DFT results

Compound & Space group & System & Functional & Result \\
\hline
Cs2LiAgCl4 & P4mm & - & r2SCAN meta-GGA & electron effective mass 0.40 m_e \\
C15 TiCo2 & Fd-3m & Zr substituting for Ti, 12.5% Zr & TPSS & density of states within about 0.4 eV of the Fermi level 1.383 states/eV per atom \\
LiSbS2 & C2/c & neutral sulfur vacancy defect, calculated in a cell of 32 atoms & mBJ & computed widest gap near the Fermi level 0.608 eV; computed gap between filled and empty levels 0.608 eV \\
Hf4Nb2CN5 & P3m1 & - & r2SCAN meta-GGA & density of states within about 0.4 eV of the Fermi level 0.283 states/eV per atom \\
HfTiNbN3 & Imm2 & neutral niobium-on-titanium antisite, calculated in a cell of 30 atoms & r2SCAN meta-GGA & density of states within about 0.4 eV of the Fermi level 0.345 states/eV per atom \\
ilmenite-type LiTaO3(0001) surface & - & 4.8-Å-thick slab & DFT (PBEsol) & ionization potential 6.63 eV \\
InGaAl2As2Sb2 & Fmm2 & - & DFT (PBEsol) & energy of mixing from GaAlAsSb and InAlAsSb in the Pmm2 structure -1.289 meV/atom \\
TaWSi4(010) surface & Cmmm & 15.9-Å-thick slab & DFT (PBEsol) & mean distance to the nearest neighbour 2.577 Å; distance between the film's outermost nuclei 14.34 Å; shortest distance between two atoms 2.528 Å \\